With LAK on r2SCAN geometries, we obtain for a Ga atom (bonded to 4 O; 3.87 Å from the defect) at an O vacancy (charge +2; the missing O was bonded to 1 In and 2 Ga; nearest metals In at 2.3 Å, Ga at 2.5 Å, Zn at 2.9 Å, Ga at 3.1 Å and Ga at 3.5 Å) in a-InGaZnO4 at a low density of 5.53 g/cm³ (remark: such values missed their lab check; a learned potential made the glass) a ⁷¹Ga quadrupole coupling C_Q (eQV_zz/h) of 11.7 MHz.

Calculations on a Ga atom (bonded to 4 O at 1.84 to 1.90 Å) (the higher in coupling of 2 such) in amorphous Ga2O3 (defect-free, quenched sample 4) with HSE06 on r2SCAN geometries (remark: such values missed their lab check; a learned potential made the glass; the sign means little, as η is near 1) yield a ⁷¹Ga quadrupole coupling C_Q (eQV_zz/h) of 15.6 MHz.

With HSE06 on r2SCAN geometries, we obtain for a Ga atom (bonded to 4 O; 3.99 Å from the defect) at interstitial H (charge -1; as H on metal; nearest metals Ga at 1.6 Å, Ga at 1.9 Å, Ga at 2.6 Å, Zn at 2.7 Å and Zn at 3.2 Å) in gallium zinc oxide (amorphous, 2 Ga per 1 Zn) (remark: such values missed their lab check; a learned potential made the glass; usually not the lowest form at this charge) a ⁷¹Ga quadrupole coupling C_Q (eQV_zz/h) of -14.5 MHz.

With HSE06 on r2SCAN geometries, we obtain for a Ga atom (bonded to 5 O; 3.05 Å from the defect) at interstitial H (charge -1; as a hydroxyl; nearest metals Zn at 2.4 Å, In at 2.7 Å, In at 2.8 Å, Ga at 2.8 Å and Ga at 3.0 Å) in amorphous mixed oxide of indium, gallium and zinc in the atomic proportions 1:3:2 (remark: such values missed their lab check; a learned potential made the glass; it may ionize in a larger cell; metals trap two of the electrons, and in HSE06 such forms are almost never as stable as charge +1) a ⁷¹Ga quadrupole coupling C_Q (eQV_zz/h) of 19.8 MHz.

Calculations on a Ga atom (bonded to 4 O; 3.85 Å from the defect) at an O vacancy (charge 0; the missing O was bonded to 1 In, 2 Ga and 1 Zn; nearest metals Ga at 1.6 Å, In at 1.7 Å, Ga at 2.1 Å, Zn at 2.5 Å and Zn at 3.6 Å) in amorphous In-Ga-Zn oxide (In:Ga:Zn = 1:2:1) with r²SCAN (remark: such values missed their lab check; a learned potential made the glass) yield a ⁷¹Ga quadrupole coupling C_Q (eQV_zz/h) of -8.8 MHz and an electric field gradient asymmetry parameter of 0.72.